Relaxed structures from a DFT study of Cr on Al's site in GaAlAs2 (P-4m2)

They can include metastable forms and reference structures, such as a clean host or a free molecule. Learned potentials proposed many of the starting structures, and made any amorphous part.

A periodic cell (Al23As48CrGa24, charge -2, atomic moments summing to 3.7 μB), relaxed in r2SCAN:
96
Lattice="8.0284 0 -11.3381 4.0142 12.0426 -5.6691 8.0284 4.0142 11.3381" pbc="T T T"
Al 10.058 10.042 -14.166
As 10.042 8.028 -12.751
As 10.06 12.052 -12.76
As 14.053 12.01 -12.744
Ga 8.034 8.012 -11.322
Ga 12.052 8.006 -11.315
Ga 8.052 12.044 -11.347
Ga 12.093 12.011 -11.341
As 8.007 2.007 -9.926
As 8.04 6.003 -9.911
As 12.03 5.994 -9.912
As 8.028 10.038 -9.917
As 12.036 10.01 -9.897
As 16.048 14.043 -9.941
Cr 10.037 2 -8.492
Al 6.036 6.019 -8.498
Al 10.036 6.01 -8.461
Al 6.023 10.049 -8.494
Al 10.04 10.035 -8.501
Al 14.051 10.022 -8.499
As 6.046 4.008 -7.092
As 10.039 4.039 -7.08
As 6.028 8.034 -7.085
As 10.027 8.05 -7.085
As 14.044 8.022 -7.076
As 6.024 12.045 -7.074
As 10.053 12.043 -7.117
As 14.06 12.043 -7.098
Ga 4.045 4.006 -5.668
Ga 8.08 4.044 -5.674
Ga 11.997 4.042 -5.672
Ga 4.021 8.046 -5.656
Ga 12.026 8.031 -5.658
Ga 16.062 12.043 -5.669
Ga 8.061 12.094 -5.662
Ga 12.044 12.059 -5.684
Ga 8.036 8.052 -5.648
As 8.036 2.007 -4.272
As 12.03 10.056 -4.257
As 16.082 14.058 -4.251
As 4.025 2.003 -4.24
As 4.015 6.021 -4.248
As 8.02 6.047 -4.231
As 12.051 6.04 -4.222
As 16.06 10.034 -4.242
As 4.028 10.055 -4.246
As 8.018 10.065 -4.245
As 12.07 14.05 -4.239
Al 10.035 2.008 -2.855
Al 2.017 2.007 -2.816
Al 6.051 2.009 -2.846
Al 2.014 6.011 -2.82
Al 6.027 6.024 -2.832
Al 10.032 6.04 -2.831
Al 14.046 6.036 -2.819
Al 6.024 10.047 -2.796
Al 10.021 10.052 -2.835
Al 14.034 10.052 -2.847
Al 14.075 14.051 -2.839
As 2.007 4.013 -1.405
As 6.035 4.019 -1.446
As 10.032 4.017 -1.432
As 14.037 4 -1.448
As 6.013 8.009 -1.417
As 10.021 8.043 -1.413
As 14.037 8.059 -1.436
As 14.053 12.048 -1.415
As 10.019 12.052 -1.417
Ga 4.044 3.964 0.008
Ga 8.026 4.004 -0.008
Ga 12.041 4.026 -0.015
Ga 16.031 4.06 0.007
Ga 8.011 8.023 0.012
Ga 12.034 8.029 -0.004
Ga 16.031 7.986 0.012
Ga 7.984 12.007 -0.003
Ga 12.027 12.041 -0.006
As 4.038 2.008 1.415
As 8.01 6.009 1.425
As 12.015 6.023 1.426
As 12.049 10.034 1.427
As 12.044 14.053 1.42
As 8.047 10.014 1.454
Al 6.009 2.008 2.801
Al 6.001 6.011 2.84
Al 10.016 6.019 2.834
Al 14.064 6.023 2.797
Al 10.014 14.045 2.809
Al 10.048 10.024 2.853
As 10.043 12.046 4.249
As 6.003 4.006 4.251
As 10.039 4.013 4.252
As 10.049 8.019 4.264
Ga 8.012 4.019 5.66
Ga 8.029 8.02 5.676
As 8.032 6.018 7.106

A periodic cell (Al23As48CrGa24, atomic moments summing to 2.7 μB), relaxed in r2SCAN:
96
Lattice="8.0284 0 -11.3381 4.0142 12.0426 -5.6691 8.0284 4.0142 11.3381" pbc="T T T"
Al 10.031 6.015 -14.152
Al 10.044 10.041 -14.168
As 10.03 8.033 -12.755
As 10.022 12.05 -12.76
As 14.066 12.092 -12.787
Ga 12.048 12.059 -11.366
Ga 8.016 0.017 -11.319
Ga 12.042 8.033 -11.346
As 7.926 2.025 -9.883
As 8.016 6.025 -9.917
As 12.038 6.024 -9.919
As 8.022 10.038 -9.907
As 12.049 10.044 -9.932
As 16.063 14.044 -9.921
Cr 10.027 2.004 -8.619
Al 10.027 6 -8.514
Al 10.041 10.031 -8.515
Al 14.055 10.036 -8.516
Al 6.02 10.051 -8.484
As 5.997 4.018 -7.085
As 10.024 3.962 -7.12
As 6.016 8.033 -7.089
As 10.034 8.016 -7.101
As 14.047 8.031 -7.098
As 10.046 12.038 -7.098
As 14.06 12.041 -7.101
As 6.025 12.057 -7.061
Ga 4.008 0 -5.661
Ga 8.02 4.003 -5.687
Ga 12.039 3.992 -5.696
Ga 8.027 8.026 -5.677
Ga 12.039 8.02 -5.679
Ga 8.051 12.044 -5.656
Ga 12.055 12.04 -5.681
Ga 16.059 12.038 -5.668
As 8.025 2.005 -4.254
As 8.026 6.015 -4.261
As 12.038 6.007 -4.268
As 8.039 10.029 -4.25
As 12.046 10.032 -4.26
As 12.098 14.045 -4.259
As 16.079 14.052 -4.254
As 4.007 2.011 -4.243
As 4.003 6.028 -4.237
As 4.018 10.042 -4.243
As 16.06 10.033 -4.241
Al 10.035 6.016 -2.85
Al 2.006 2.011 -2.82
Al 6.02 2.007 -2.839
Al 10.037 2.005 -2.847
Al 6.019 6.023 -2.84
Al 14.043 6.018 -2.845
Al 10.046 10.036 -2.84
Al 14.047 10.04 -2.84
Al 6.03 10.054 -2.842
Al 10.118 14.044 -2.831
Al 14.084 14.053 -2.836
As 2.002 4.007 -1.392
As 6.022 4.014 -1.423
As 10.034 4.012 -1.435
As 14.046 4.018 -1.423
As 6.024 8.039 -1.429
As 10.032 8.025 -1.437
As 14.031 8.029 -1.435
As 10.062 12.039 -1.419
As 14.052 12.046 -1.424
Ga 4.023 4.001 0.022
Ga 8.032 4.011 -0.005
Ga 12.035 4.018 -0.008
Ga 8.029 8.023 -0.008
Ga 12.029 8.027 -0.006
Ga 16.028 8.029 0.005
Ga 8.04 12.048 -0.02
Ga 12.057 12.04 0.013
Ga 16.051 12.048 0.004
As 8.006 6.018 1.415
As 11.985 6.022 1.413
As 8.031 10.037 1.406
As 12.04 10.03 1.424
As 12.05 14.054 1.429
As 4.108 1.993 1.463
Al 6.011 6.018 2.836
Al 10.001 6.024 2.836
Al 13.966 6.029 2.838
Al 10.031 10.038 2.831
Al 14.041 10.037 2.839
Al 10.039 14.051 2.835
As 6.035 4.01 4.246
As 10.035 4.016 4.249
As 10.026 8.033 4.247
As 10.035 12.043 4.247
Ga 8.033 4.02 5.677
Ga 8.021 8.032 5.669
Ga 12.026 8.037 5.678
Ga 12.038 12.048 5.673
As 8.031 6.027 7.096

A periodic cell (Al11As24CrGa12, charge +1, net moment 2 μB), relaxed in HSE06:
48
Lattice="-4.0142 -8.0284 -5.6691 4.0142 -8.0284 5.6691 -8.0284 4.0142 5.6691" pbc="T T T"
Al -6.02 -6.018 -2.814
Cr -1.999 -6.015 -2.791
As -2 -12.046 -1.411
As -2.014 -8.051 -1.431
As -6.029 -8.03 -1.432
As -6.037 -4.003 -1.417
As -2.021 -3.989 -1.42
Ga -4.013 -12.041 0
Ga -4.043 -8.025 0.006
Ga -8.054 -4.035 -0.006
Ga -4.046 -4.015 0.014
As 0.041 -14.047 1.448
As -4.009 -10.036 1.416
As -0.009 -10.031 1.425
As -8.023 -6.03 1.412
As -4.015 -6.023 1.42
As -0.002 -6.022 1.427
As -8.065 -2.005 1.432
As -4.028 -2.002 1.425
As -0.015 -2.006 1.417
Al -6.02 -10.03 2.825
Al -2.015 -10.025 2.841
Al -10.034 -6.047 2.797
Al -6.023 -6.016 2.832
Al -2.01 -6.019 2.838
Al -2.017 -2.014 2.838
Al -6.032 -2.015 2.853
As -6.025 -12.039 4.232
As -6.021 -8.027 4.234
As -6.016 -4.02 4.249
As -2.002 -4.017 4.243
As -6.019 0.002 4.239
As -2.009 -8.026 4.253
As 2.009 -8.023 4.261
Ga -8.008 -8.004 5.664
Ga -4.027 -8.006 5.658
Ga -0.003 -8.028 5.674
Ga -8.013 -4.005 5.668
Ga -4.003 -4.008 5.667
Ga -8.01 -0.01 5.667
Ga -4.016 -0.011 5.665
Ga -8.013 3.997 5.66
As -3.998 -6.017 7.085
As 0.015 -6.021 7.086
As -4.014 -2.008 7.089
Al -6.011 -5.994 8.47
Al -1.992 -6.022 8.5
Al -6.016 -2.006 8.497

A periodic cell (Al11As24CrGa12, net moment 3 μB), relaxed in HSE06:
48
Lattice="-4.0142 -8.0284 -5.6691 4.0142 -8.0284 5.6691 -8.0284 4.0142 5.6691" pbc="T T T"
Al -6.109 -6.019 -2.832
As -1.993 -8 -1.451
As -2.016 -12.032 -1.431
As -6.027 -8.028 -1.431
As -6.037 -4.01 -1.428
As -2.01 -4.043 -1.447
Ga -0.017 -16.038 0.012
Ga -0.022 -12.047 0.011
Ga -8.02 -8.034 0.01
Ga -4.007 -8.02 -0.021
Ga -8.018 -4.001 0.031
Ga -4.015 -4.02 -0.018
As -4.021 -10.027 1.413
As -0.019 -10.032 1.412
As -8.006 -6.026 1.428
As -4.014 -6.022 1.414
As 0 -6.019 1.418
As -3.959 -2.01 1.407
As 0.017 -2.004 1.401
As -0.107 -14.042 1.459
As -7.931 -2.009 1.483
Cr -10.046 -2.004 2.741
Al -6.018 -10.033 2.849
Al -2.019 -10.029 2.834
Al 1.988 -10.042 2.821
Al -10.023 -6.011 2.814
Al -2.007 -6.019 2.829
Al 2.003 -6.02 2.831
Al -5.932 -2.014 2.845
Al -1.974 -2.007 2.83
Al -6.006 -6.032 2.852
As -2.015 -8.024 4.243
As 1.996 -8.032 4.244
As -2.009 -4.013 4.239
As -6.006 -0.002 4.248
As -6.02 -12.03 4.276
As -6.024 -8.038 4.273
As -6.002 -4.02 4.252
Ga -8.029 -0.007 5.648
Ga -4.006 -8.044 5.697
Ga -0.009 -8.027 5.669
Ga -8.025 -4.006 5.654
Ga -4.005 -4.019 5.681
Ga -0.008 -4.009 5.667
As -4.024 -6.026 7.102
As -0.062 -6.017 7.085
As -4.01 -2.01 7.102
Al -2.034 -6.011 8.53

A periodic cell (Al11As24CrGa12, charge -1, net moment 4 μB), relaxed in HSE06:
48
Lattice="-4.0142 -8.0284 -5.6691 4.0142 -8.0284 5.6691 -8.0284 4.0142 5.6691" pbc="T T T"
Al -6.018 -6.031 -2.88
Al -1.997 -9.969 -2.808
As -2.03 -12.019 -1.456
As -5.994 -4.038 -1.451
As -6.011 -8.012 -1.413
As -1.991 -7.996 -1.358
As -2.014 -4.044 -1.354
Ga -0.035 -12.059 -0.023
Ga -0.002 -8.052 0.03
Ga -8.033 -8.016 -0.002
Ga -3.996 -8.036 0.023
Ga -7.989 -4.004 -0.025
Ga -4.01 -3.985 0.024
Ga -0.013 -3.981 0.023
As -0.054 -14.045 1.366
As 0.013 -10.069 1.427
As -4.026 -10.049 1.442
As -8.027 -6.008 1.422
As -4.021 -6.011 1.432
As 0.011 -6.013 1.419
As -7.972 -2.022 1.375
As 0.023 -1.969 1.436
As -3.996 -1.983 1.451
Al -6.033 -10.045 2.847
Al -1.995 -10.047 2.832
Al -6.024 -6.021 2.846
Al -1.998 -6.007 2.823
Al 2 -6.019 2.835
Cr -10.039 -2.003 2.812
Al -6.026 -1.997 2.816
Al -1.984 -1.986 2.845
Al 2 -10.102 2.862
As 1.996 -8.05 4.214
As -6.026 -8.033 4.246
As -1.994 -8.018 4.214
As -6.033 -4.006 4.244
As -2.015 -4.006 4.245
As -6.022 -12.053 4.25
As -6.037 0.002 4.25
Ga -3.989 -8.058 5.653
Ga 0.002 -8.031 5.663
Ga 3.99 -8.01 5.651
Ga -4.029 -4.024 5.673
Ga -0.005 -4.014 5.67
As -4.034 -6.043 7.086
As -0.029 -6.026 7.088
As -4.02 -2.006 7.087
Al -2.031 -6.024 8.504

A periodic cell (Al11As24CrGa12, charge -2, net moment 5 μB), relaxed in HSE06:
48
Lattice="-4.0142 -8.0284 -5.6691 4.0142 -8.0284 5.6691 -8.0284 4.0142 5.6691" pbc="T T T"
Al -5.996 -6.033 -2.89
Al -2.001 -9.993 -2.785
As -2.029 -12.041 -1.455
As -6.006 -8.012 -1.409
As -2.009 -8.046 -1.384
As -5.986 -4.045 -1.448
As -1.989 -3.99 -1.382
Ga -0.04 -12.095 0.002
Ga -3.975 -8.056 0.016
Ga -0.041 -8.071 0.009
Ga -8.033 -8.006 -0.005
Ga -7.98 -3.981 -0.004
Ga -3.969 -3.974 -0.003
Ga -0.033 -3.955 0.022
As -0.021 -14.066 1.387
As 0.015 -10.081 1.426
As -8.03 -6.005 1.429
As -4.015 -6.009 1.414
As 0.011 -6.015 1.389
As -7.989 -2.004 1.386
As 0.03 -1.954 1.448
As -4.036 -10.062 1.456
As -3.999 -1.982 1.457
Al -1.99 -10.057 2.831
Al -6.016 -6.023 2.839
Al -1.99 -6.006 2.804
Al 1.99 -6.017 2.825
Cr -10.026 -2.002 2.83
Al -6.039 -1.988 2.807
Al -1.981 -1.979 2.842
Al -6.038 -10.052 2.864
Al 1.99 -10.078 2.877
As -1.99 -8.014 4.201
As 1.984 -8.029 4.202
As -6.043 -4.004 4.24
As -2.014 -4.007 4.24
As -6.026 -12.058 4.267
As -6.028 -8.03 4.255
As -6.045 0.006 4.255
Ga -3.98 -8.064 5.662
Ga 0.001 -8.03 5.662
Ga 3.971 -7.994 5.663
Ga -4.035 -4.026 5.667
Ga -0.002 -4.023 5.673
As -4.041 -6.037 7.089
As -0.032 -6.03 7.097
As -4.019 -2.003 7.084
Al -2.037 -6.02 8.508

A periodic cell (Al11As24CrGa12, charge +3), relaxed in HSE06:
48
Lattice="-4.0142 -8.0284 -5.6691 4.0142 -8.0284 5.6691 -8.0284 4.0142 5.6691" pbc="T T T"
Al -6.044 -6.016 -2.771
Cr -2.018 -6.005 -2.791
As -2.013 -7.935 -1.52
As -2.003 -4.068 -1.497
As -2 -12.039 -1.397
As -6.036 -8.047 -1.443
As -6.041 -3.979 -1.41
Ga -4.079 -8.007 0.012
Ga -8.064 -4.085 -0.027
Ga -4.06 -4.045 0.015
As -3.989 -10.025 1.388
As -0.02 -10.011 1.428
As -8.019 -6.038 1.427
As -4.001 -6.028 1.428
As -4.049 -2.018 1.397
As -0.041 -2.009 1.42
As 0.134 -14.042 1.544
As -0.011 -6.022 1.454
As -8.209 -2.018 1.531
Al -6.001 -10.022 2.796
Al -2.026 -10.009 2.839
Al -10.039 -6.062 2.773
Al -6.013 -6.032 2.83
Al -2.05 -2.036 2.836
Al -2.021 -6.029 2.865
Al -6.025 -2.031 2.874
As -6.017 -12.021 4.216
As -6.021 -8.046 4.231
As -6.012 -4.041 4.242
As -2.008 -4.023 4.249
As -6.009 0.005 4.224
As -2.016 -8.043 4.281
As 2.004 -8.022 4.279
Ga -7.994 -7.953 5.646
Ga -4.043 -7.958 5.644
Ga -7.991 3.963 5.633
Ga -0.007 -8.025 5.683
Ga -7.976 -3.977 5.674
Ga -3.998 -4.003 5.663
Ga -0.006 -4.005 5.664
Ga -7.97 -0.037 5.673
Ga -4.016 -0.028 5.669
As -3.979 -6.011 7.098
As 0.045 -6.01 7.073
As -4.01 -2.016 7.097
Al -6.002 -5.971 8.443
Al -1.962 -6.018 8.491
Al -6 -2.002 8.501

A periodic cell (Al11As24CrGa12, charge +3, net moment 2 μB), relaxed in HSE06:
48
Lattice="-4.0142 -8.0284 -5.6691 4.0142 -8.0284 5.6691 -8.0284 4.0142 5.6691" pbc="T T T"
Al -6.02 -6.014 -2.812
Cr -2.005 -6.004 -2.82
As -2 -12.043 -1.393
As -6.035 -8.041 -1.415
As -2.013 -8.026 -1.433
As -6.038 -4.002 -1.4
As -2.017 -4.004 -1.412
Ga -4.043 -8.017 -0.016
Ga -8.053 -4.037 -0.016
Ga -4.045 -4.023 -0.002
As 0.025 -14.049 1.446
As -4.012 -10.017 1.43
As -0.009 -10.009 1.437
As -8.036 -6.037 1.419
As -4.016 -6.023 1.436
As 0.002 -6.023 1.444
As -8.053 -2.008 1.419
As -4.027 -2.016 1.42
As -0.015 -2.028 1.423
Al -6.023 -10.034 2.811
Al -2.012 -10.029 2.827
Al -10.037 -6.045 2.805
Al -6.031 -6.023 2.807
Al -2.005 -6.026 2.82
Al 2.011 -6.024 2.841
Al -6.028 -2.012 2.826
Al -2.019 -2.013 2.812
As -6.026 -12.041 4.245
As -6.02 -0.011 4.243
As -6.02 -8.016 4.252
As -2.004 -8.024 4.278
As 2.014 -8.023 4.28
As -6.017 -4.016 4.252
As -2.001 -4.011 4.269
Ga -4.008 -4.012 5.648
Ga -4.021 -0.011 5.647
Ga -8.008 -8.003 5.659
Ga -4.021 -8.004 5.652
Ga 0.01 -8.02 5.666
Ga -8.009 -4.002 5.651
Ga 0.008 -4.018 5.659
Ga -8.003 -0.018 5.654
Ga -8.008 3.992 5.657
As -4.004 -6.007 7.101
As 0.018 -6.021 7.109
As -4.022 -2.006 7.108
Al -6.011 -5.995 8.482
Al -1.994 -6.019 8.49

A periodic cell (Al11As24CrGa12, charge +1, net moment 2 μB), relaxed in DD-RSH-CAM with forces of up to 0.11 eV/Å left:
48
Lattice="-4.0142 -8.0284 -5.6691 4.0142 -8.0284 5.6691 -8.0284 4.0142 5.6691" pbc="T T T"
Al -6.022 -6.019 -2.831
Cr -1.992 -6.013 -2.755
As -2.001 -12.057 -1.413
As -2.016 -8.112 -1.419
As -6.028 -8.024 -1.44
As -6.038 -4.009 -1.43
As -2.02 -3.927 -1.404
Ga -4.046 -8.031 0.01
Ga -8.049 -4.033 -0.008
Ga -4.052 -4.009 0.014
As -4.01 -10.042 1.427
As -0.014 -10.036 1.424
As -8.019 -6.031 1.415
As -4.017 -6.021 1.423
As -0.003 -6.024 1.433
As -8.052 -2.005 1.429
As -4.021 -2 1.436
As -0.017 -1.998 1.416
As 0.039 -14.049 1.456
Al -6.021 -10.03 2.829
Al -2.013 -10.026 2.842
Al -10.035 -6.074 2.786
Al -6.022 -6.015 2.833
Al -2.012 -6.018 2.837
Al -6.031 -2.016 2.845
Al -2.011 -2.011 2.84
As -6.024 -12.041 4.229
As -6.024 -8.026 4.231
As -2.005 -8.025 4.245
As -6.012 -4.018 4.244
As -2.005 -4.016 4.237
As -6.018 -0.001 4.232
As 2.003 -8.012 4.258
Ga -8.012 -8.017 5.664
Ga -4.023 -8.009 5.654
Ga -0.005 -8.029 5.676
Ga -8.011 -4.007 5.667
Ga -4.003 -4.009 5.668
Ga -0.002 -4.012 5.667
Ga -8.006 -0.008 5.669
Ga -4.015 -0.011 5.661
As -3.998 -6.02 7.089
As 0.006 -6.019 7.089
As -4.011 -2.006 7.093
Al -6.015 -5.968 8.459
Al -1.995 -6.023 8.5
Al -6.014 -2.006 8.49
Ga -4.003 -4.018 11.326

A periodic cell (Al11As24CrGa12, net moment 3 μB), relaxed in DD-RSH-CAM:
48
Lattice="-4.0142 -8.0284 -5.6691 4.0142 -8.0284 5.6691 -8.0284 4.0142 5.6691" pbc="T T T"
Al -6.126 -6.022 -2.832
As -2.017 -12.034 -1.438
As -6.025 -8.028 -1.432
As -1.996 -8.016 -1.443
As -6.038 -4.012 -1.437
As -2.008 -4.022 -1.433
Ga -0.021 -16.035 0.004
Ga -0.026 -12.05 0.008
Ga -8.02 -8.032 0.01
Ga -4.008 -8.026 -0.013
Ga -8.012 -4.001 0.03
Ga -4.021 -4.016 -0.015
As -4.023 -10.033 1.426
As -0.02 -10.033 1.414
As -8.004 -6.026 1.435
As -4.016 -6.021 1.418
As 0.001 -6.022 1.427
As -3.949 -2.009 1.414
As 0.018 -1.998 1.404
As -0.137 -14.044 1.456
As -7.905 -2.006 1.478
Cr -10.046 -2.002 2.732
Al -2.017 -10.03 2.834
Al 1.986 -10.039 2.816
Al -10.023 -6.014 2.812
Al -2.009 -6.018 2.827
Al -5.919 -2.014 2.847
Al -1.967 -2.006 2.833
Al -6.02 -10.033 2.852
Al -6.005 -6.032 2.854
As -2.011 -8.022 4.233
As 1.991 -8.031 4.235
As -5.999 -4.02 4.249
As -2.011 -4.014 4.233
As -6.006 -0.001 4.243
As -6.017 -12.031 4.273
As -6.025 -8.037 4.27
Ga -4 -8.045 5.691
Ga -0.011 -8.028 5.668
Ga -8.023 -4.008 5.656
Ga -4.003 -4.021 5.683
Ga -0.009 -4.006 5.665
Ga -8.023 -0.007 5.655
As -4.025 -6.03 7.107
As -0.072 -6.015 7.084
As -4.008 -2.009 7.104
Al -2.036 -6.01 8.531
Al -6.022 -2.006 8.497

A periodic cell (Al11As24CrGa12, charge -1, net moment 4 μB), relaxed in DD-RSH-CAM:
48
Lattice="-4.0142 -8.0284 -5.6691 4.0142 -8.0284 5.6691 -8.0284 4.0142 5.6691" pbc="T T T"
Al -6.033 -6.033 -2.88
Al -1.997 -9.983 -2.802
As -2.032 -12.028 -1.461
As -5.993 -4.039 -1.46
As -6.009 -8.011 -1.415
As -1.991 -8.027 -1.351
As -2.012 -4.013 -1.347
Ga -0.039 -12.053 -0.027
Ga 0.001 -8.055 0.033
Ga -8.034 -8.015 -0.004
Ga -3.997 -8.043 0.028
Ga -7.985 -4.016 -0.03
Ga -4.012 -3.978 0.027
Ga -0.01 -3.978 0.03
As -0.082 -14.047 1.353
As 0.017 -10.068 1.435
As -8.028 -6.013 1.432
As -4.023 -6.01 1.434
As 0.01 -6.014 1.424
As -7.944 -2.022 1.357
As 0.026 -1.966 1.444
As -4.027 -10.053 1.454
As -3.992 -1.983 1.462
Al -6.036 -10.046 2.849
Al -1.993 -10.047 2.831
Al -6.022 -6.019 2.846
Al -2 -6.006 2.82
Al 2.002 -6.018 2.831
Cr -10.038 -2.003 2.81
Al -6.017 -1.998 2.82
Al -1.978 -1.985 2.849
Al 2 -10.089 2.869
As -6.021 -12.054 4.246
As -6.028 -8.032 4.241
As -1.989 -8.017 4.206
As 1.989 -8.04 4.206
As -6.03 -4.006 4.242
As -2.017 -4.007 4.239
As -6.039 0.002 4.247
Ga -3.985 -8.048 5.645
Ga 3.983 -8.015 5.644
Ga 0.003 -8.033 5.665
Ga -4.027 -4.026 5.674
Ga -0.006 -4.012 5.668
As -4.036 -6.043 7.096
As -0.037 -6.023 7.088
As -4.018 -2.005 7.088
Al -2.032 -6.025 8.505

A periodic cell (Al11As24CrGa12, charge -2, net moment 5 μB), relaxed in DD-RSH-CAM:
48
Lattice="-4.0142 -8.0284 -5.6691 4.0142 -8.0284 5.6691 -8.0284 4.0142 5.6691" pbc="T T T"
Al -6.007 -6.035 -2.894
Al -2 -10 -2.782
As -2.029 -12.046 -1.46
As -5.987 -4.048 -1.457
As -2.009 -8.062 -1.379
As -6.003 -8.01 -1.413
As -1.987 -3.975 -1.378
Ga -0.043 -12.094 0
Ga -3.976 -8.061 0.02
Ga -0.039 -8.073 0.009
Ga -8.033 -8.005 -0.008
Ga -7.976 -3.985 -0.005
Ga -3.972 -3.968 -0.003
Ga -0.031 -3.953 0.027
As -0.039 -14.068 1.384
As 0.017 -10.08 1.431
As -8.03 -6.009 1.437
As -4.017 -6.007 1.414
As 0.01 -6.017 1.395
As -7.973 -2.002 1.38
As -4.037 -10.065 1.468
As -3.992 -1.983 1.467
As 0.035 -1.952 1.453
Al -1.988 -10.057 2.832
Al -6.015 -6.021 2.839
Al -1.993 -6.005 2.802
Al 1.992 -6.016 2.821
Cr -10.026 -2.003 2.828
Al -6.033 -1.988 2.807
Al -1.974 -1.978 2.845
Al -6.042 -10.053 2.868
Al 1.989 -10.071 2.88
As -6.03 -8.028 4.25
As -1.986 -8.012 4.194
As 1.981 -8.024 4.195
As -6.04 -4.003 4.236
As -2.016 -4.007 4.235
As -6.024 -12.06 4.264
As -6.048 0.005 4.25
Ga -3.977 -8.059 5.657
Ga 0.001 -8.034 5.664
Ga 3.967 -7.996 5.658
Ga -4.033 -4.028 5.669
Ga -0.003 -4.02 5.671
As -4.044 -6.039 7.097
As -0.04 -6.028 7.098
As -4.017 -2.001 7.085
Al -2.039 -6.02 8.509

A periodic cell (Al11As24CrGa12, charge +3), relaxed in DD-RSH-CAM with forces of up to 0.10 eV/Å left:
48
Lattice="-4.0142 -8.0284 -5.6691 4.0142 -8.0284 5.6691 -8.0284 4.0142 5.6691" pbc="T T T"
Al -6.03 -6.009 -2.812
Cr -2.033 -5.992 -2.846
As -1.996 -7.969 -1.491
As -2.02 -4.055 -1.464
As -1.999 -12.038 -1.403
As -6.031 -8.043 -1.425
As -6.045 -4 -1.403
Ga -4.001 -12.046 -0.007
Ga -4.019 -8.013 -0.041
Ga -12.021 -4.022 -0.002
Ga -8.054 -4.03 0.002
Ga -4.038 -4.036 -0.015
As -4.007 -10.009 1.426
As -0.01 -10.001 1.446
As -8.032 -6.043 1.435
As -4.005 -6.027 1.44
As -0.006 -6.022 1.447
As -4.025 -2.026 1.417
As -0.014 -2.027 1.426
As 0.039 -14.032 1.487
As -8.098 -2.019 1.481
Al -6.016 -10.023 2.807
Al -2.016 -10.025 2.828
Al -10.039 -6.033 2.813
Al -6.021 -6.034 2.805
Al -2.005 -6.032 2.832
Al 2.009 -6.022 2.84
Al -6.028 -2.024 2.812
Al -2.021 -2.017 2.803
As -6.021 -12.026 4.246
As -6.013 -4.023 4.246
As -6.017 -0.02 4.226
As -6.015 -8.022 4.261
As -2.012 -8.032 4.286
As 2.018 -8.023 4.275
As -2 -4.008 4.269
Ga -8.015 -4.001 5.64
Ga -8.007 -0.023 5.641
Ga -4.019 -0.012 5.644
Ga -8.01 -7.996 5.664
Ga -4.026 -8.02 5.68
Ga 0.011 -8.023 5.667
Ga -4.007 -4.019 5.652
As -4 -6.012 7.116
As 0.011 -6.025 7.115
As -4.02 -2.007 7.117
Al -6.012 -6.002 8.489
Al -1.993 -6.01 8.498

A periodic cell (Al11As24CrGa12, charge +3, net moment 2 μB), relaxed in DD-RSH-CAM:
48
Lattice="-4.0142 -8.0284 -5.6691 4.0142 -8.0284 5.6691 -8.0284 4.0142 5.6691" pbc="T T T"
Al -6.012 -6.022 -2.841
Cr -1.984 -5.99 -2.786
As -2.004 -12.048 -1.404
As -2.019 -8.076 -1.41
As -6.029 -8.036 -1.433
As -6.034 -4.013 -1.425
As -2.017 -3.927 -1.363
Ga -4.047 -8.025 -0.011
Ga -8.046 -4.036 -0.026
Ga -4.058 -4.013 0.007
As -4.019 -10.024 1.443
As -0.012 -10.027 1.436
As -8.031 -6.033 1.42
As -4.015 -6.021 1.435
As 0.001 -6.024 1.437
As -8.02 -2.012 1.4
As -4.022 -2.005 1.437
As -0.003 -2.009 1.433
As 0.029 -14.058 1.452
Al -6.029 -10.041 2.819
Al -2.012 -10.028 2.828
Al -10.029 -6.052 2.803
Al -6.028 -6.027 2.809
Al -2.003 -6.02 2.813
Al 2.007 -6.025 2.833
Al -6.03 -2.008 2.823
Al -2.008 -2.015 2.812
As -6.033 -12.044 4.245
As -6.021 -4.016 4.244
As -6.022 -0.007 4.24
As -6.028 -8.018 4.25
As -2.002 -8.015 4.261
As 2.01 -8.02 4.269
As -2.001 -4.009 4.26
Ga -4.02 -8.012 5.645
Ga -4.009 -4.016 5.646
Ga -4.014 -0.01 5.641
Ga -8.018 -8.033 5.664
Ga 0.006 -8.02 5.665
Ga -8.013 -4.014 5.652
Ga 0.006 -4.023 5.661
Ga -7.995 -0.008 5.665
Ga -8.015 4.005 5.66
As -4.012 -6.013 7.1
As 0.002 -6.022 7.118
As -4.024 -2.003 7.11
Al -6.018 -5.985 8.471
Al -2.007 -6.019 8.493
